Computed values

At the HSE06 hybrid DFT level, Hf2Ge (I4/mcm) shows a DOS within ~0.4 eV of EF of 0.320 states/eV per atom. At the WC level, the Ni2Pt3Co (010) surface (Cmmm) (17.0 Å film) shows a vacuum work function of 5.2 eV. At the optB86b-vdW level, orthorhombic perovskite ZrPbO3 (Pbam) shows a calculated widest band gap in the vicinity of the Fermi level of 2.909 eV and a calculated highest occupied to lowest unoccupied eigenvalue gap of 2.909 eV. According to HSE06 hybrid DFT, V15ScTa8 (R-3m) has a DOS within ~0.4 eV of EF of 0.986 states/eV per atom. According to DFT (PBEsol), the Al2Ir (10-10) surface (P-62m) (18.4 Å film) has a vacuum work function of 4.7 eV. At the rev-vdW-DF2 level, the YSeF (11-20) surface (P6_3/mmc) (7.9 Å film) (remark: doubtful: it includes the strain energy of another functional's geometry) shows a surface energy per unit area of 0.9 J m-2. According to MEAM (force field), Mg4Ca3 (I4/mmm) (remark: doubtful: it relaxed to a cell whose proportions differ from the given one's by over 8%) has a bulk modulus B0 of 29 GPa. At the r²SCAN+rVV10 level, Sr8Ca (I4/mmm) shows a DOS within ~0.2 eV of EF of 1.220 states/eV per atom.